crystal, case, method, remark, ε_⊥(0) relative to c at fixed strain, "ε_zz (static, z ∥ c) at constant strain"
"wurtzite-type AlN with scandium on 50% of the cation sites, segregated to every second (0001) plane", "stress-free, Al24Sc24N48 cell", r²SCAN+rVV10, -, 10.53, 12.13
wurtzite Al0.67Sc0.33N with Mg on 2.08% of the cation sites and Ti on 2.08% of the cation sites, "stress-free, one quasi-random Al30Sc16TiMgN48 cell", r²SCAN+rVV10, -, 9.58, 13.44
wurtzite ZnO with Be on 25% of the cation sites, "(0001) film at -1% biaxial strain, one quasi-random Zn36Be12O48 cell", GGA-PBEsol, not checked against measurements, 9.00, 10.30
wurtzite GaN, (0001) film at +1% biaxial strain, LDA, not checked against measurements, 10.01, 10.83
wurtzite AlN with Gd on 33.3% of the cation sites, "(0001) film at +1% biaxial strain, one quasi-random Al32Gd16N48 cell", GGA-PBEsol, not checked against measurements, 11.48, 15.14
wurtzite GaN with Mg on 8.33% of the cation sites and Zr on 8.33% of the cation sites, "(0001) film at 0% biaxial strain, one quasi-random Ga40Mg4Zr4N48 cell", LDA, not checked against measurements, 10.40, 12.68
wurtzite AlN with 4.17% B and 4.17% Gd on the cation sublattice, "stress-free, one quasi-random Al44B2Gd2N48 cell", GGA-PBEsol, -, 9.01, 10.43
wurtzite Al0.75Sc0.25N with 8.33% Mg and 8.33% Si on the cation sublattice, "stress-free, one quasi-random Al28Sc12Si4Mg4N48 cell", HSE, -, 9.08, 12.49
wurtzite AlN with 12.5% Sr and 12.5% Ge on the cation sublattice, "stress-free, one quasi-random Al36Sr6Ge6N48 cell", GGA-PBEsol, -, 10.08, 11.26
wurtzite AlN with 16.7% Ca and 16.7% Zr on the cation sublattice, "(0001) film at -1% biaxial strain, one quasi-random Al32Ca8Zr8N48 cell", LDA, not checked against measurements, 10.64, 13.26
wurtzite AlN with 16.7% Ca and 16.7% Ti on the cation sublattice, "(0001) film at -2% biaxial strain, one quasi-random Al32Ca8Ti8N48 cell", GGA-PBEsol, not checked against measurements, 10.62, 12.97
wurtzite AlN with Si on 2.08% of the cation sites and C on 2.08% of the anion sites, "stress-free, one quasi-random Al47SiCN47 cell", LDA, -, 8.14, 9.66